| compound | case | method | remark | result |
|---|---|---|---|---|
| Rh(CH2CHCH2)(CO)2* + H* -> Rh(CO)2* + CH3CHCH2* on Al/Rh-terminated RhAl(110), H precoverage 7.9 per nm² | periodic surface cell of 1.01 square nanometres | rev-vdW-DF2 | the barrier may be too low, as DFT didn't follow the whole path; DFT didn't follow the whole path | Rh-C bond length in the transition state (breaking bond) 2.24 angstrom; TS C···H distance (bond formation) 1.81 angstrom; absolute value of the transition-state imaginary frequency, frozen slab 637 cm-1; q_ads(TS), net Bader charge -1.19 e; ΔZPE‡ (forward) -0.04 eV |
| RhCl(CO)2* + O* → RhCl(CO)* + CO2* on Rh(100) | - | rev-vdW-DF2 | the saddle is only one stage's, and another may be higher; a lower path, on which other bonds change too, may exist; DFT didn't follow the whole path | Rh-C bond length in the transition state (breaking bond) 2.19 angstrom; TS C···O distance (bond formation) 1.74 angstrom; absolute value of the transition-state imaginary frequency, frozen slab 425 cm-1; q_ads(TS), net Bader charge -1.04 e; ΔZPE‡ (forward) 0.00 eV |